First-principles data

optB88-vdW on rev-vdW-DF2 geometries run on clean (101) facet of anatase-phase TiO2, ordered monolayer of the sulfonic acid C6H6O3S (R-SO3H → RSO3* + H*, R = phenyl, H* on a surface anion), coverage 5.17 molecules nm⁻², 2 per surface cell (remark: not checked against measurements) finished: monolayer formation energy per molecule from the uncoated substrate and the vapor (negative values favorable) = -1.72 eV
r2SCAN+rVV10 on rev-vdW-DF2 geometries run on bare Cu(111) surface, ordered monolayer of the sulfonic acid C6H6O3S (R-SO3H → RSO3* + ½ H2, R = phenyl), coverage 3.64 molecules nm⁻², 1 per surface cell (remark: not checked against measurements) finished: monolayer formation energy per molecule from the uncoated substrate and the vapor (negative values favorable) = -1.43 eV, work function of the bare surface = 4.95 eV
r2SCAN+rVV10 on rev-vdW-DF2 geometries run on bare Ru(0001) surface, ordered monolayer of the thiol C12H23F3S (R-SH → RS* + ½ H2, R = 12,12,12-trifluorododecyl), coverage 4.54 molecules nm⁻², 2 per surface cell (remark: not checked against measurements) finished: monolayer formation energy per molecule from the uncoated substrate and the vapor (negative values favorable) = -3.31 eV, work function of the bare surface = 5.16 eV
rev-vdW-DF2 run on bare monoclinic HfO2(001), ordered monolayer of the amine C10H6F17N (R-NH2 → RNH2*, R = 1H,1H,2H,2H-perfluorodecyl), 2.53 molecules per nm², 2 per cell (remark: not checked against measurements; includes a rearrangement of the surface) finished: monolayer formation energy per molecule from the uncoated substrate and the vapor (negative values favorable) = -2.40 eV, SAM formation energy per area vs the unfunctionalized surface and gas-phase precursor (favorable when negative) = -6.1 eV/nm²
rev-vdW-DF2 run on bare TiN(100), ordered monolayer of the carboxylic acid C5H10O2 (R-COOH → RCOO* + ½ H2, R = butyl), 4.48 molecules per nm², 2 per cell (remark: not checked against measurements) finished: monolayer formation energy per molecule from the uncoated substrate and the vapor (negative values favorable) = -2.56 eV, SAM formation energy per area vs the unfunctionalized surface and gas-phase precursor (favorable when negative) = -11.5 eV/nm², work function of the bare surface = 3.19 eV
optB88-vdW on rev-vdW-DF2 geometries run on bare W(110) surface, ordered monolayer of the amine C6H7N (R-NH2 → RNH2*, R = phenyl), coverage 3.54 molecules nm⁻², 1 per surface cell (remark: not checked against measurements) finished: monolayer formation energy per molecule from the uncoated substrate and the vapor (negative values favorable) = -1.45 eV
optB88-vdW on rev-vdW-DF2 geometries run on α-Al2O3(0001) (hydroxylated, 15.3 μ-OH/nm²), ordered monolayer of the aminosilane C12H29NSi (O-H* + R-SiMe2(NMe2) → O-SiMe2R* + HNMe2, R = octyl), coverage 2.56 molecules nm⁻², 2 per surface cell (remark: not checked against measurements) finished: monolayer formation energy per molecule from the uncoated substrate and the vapor (negative values favorable) = -1.09 eV
optB88-vdW on rev-vdW-DF2 geometries run on bare (001) surface of the monoclinic polymorph of WO3, ordered monolayer of the amine C18H39N (R-NH2 → RNH2*, R = octadecyl), coverage 3.69 molecules nm⁻², 2 per surface cell (remark: not checked against measurements) finished: monolayer formation energy per molecule from the uncoated substrate and the vapor (negative values favorable) = -3.68 eV
BEEF-vdW on rev-vdW-DF2 geometries run on pristine Cu2O(111), ordered monolayer of the carboxylic acid C13H23F3O2 (R-COOH → RCOO* + H*, R = 12,12,12-trifluorododecyl, H* on a surface anion), coverage 2.15 molecules nm⁻², 2 per surface cell (remark: not checked against measurements; a non-stoichiometric surface may be more stable; protons moved, so the layer isn't quite the equation's product; includes a rearrangement of the surface) finished: monolayer formation energy per molecule from the uncoated substrate and the vapor (negative values favorable) = -2.02 eV
rev-vdW-DF2 run on bare Mo(110) surface, ordered monolayer of the phosphonic acid C12H11O3P (R-PO(OH)2 → RPO3H* + ½ H2, R = biphenyl-4-yl), coverage 3.58 molecules nm⁻², 1 per surface cell (remark: not checked against measurements) finished: monolayer formation energy per molecule from the uncoated substrate and the vapor (negative values favorable) = -3.34 eV, SAM formation energy per area vs the unfunctionalized surface and gas-phase precursor (favorable when negative) = -12.0 eV/nm², work function of the bare surface = 4.83 eV
r2SCAN+rVV10 on rev-vdW-DF2 geometries run on bare Ag(111) surface, ordered monolayer of the phosphonic acid C4H11O3P (R-PO(OH)2 → RPO3H* + ½ H2, R = butyl), coverage 3.97 molecules nm⁻², 2 per surface cell (remark: not checked against measurements) finished: monolayer formation energy per molecule from the uncoated substrate and the vapor (negative values favorable) = -1.67 eV, work function of the bare surface = 4.55 eV
BEEF-vdW on rev-vdW-DF2 geometries run on Si(111), with one H on each top Si atom, ordered monolayer of the alkene C14H25F3 (Si-H* + R-CH=CH2 → Si-CH2CH2R*, R = 12,12,12-trifluorododecyl), 3.13 molecules per nm², 2 per cell (remark: not checked against measurements) finished: monolayer formation energy per molecule from the uncoated substrate and the vapor (negative values favorable) = -1.97 eV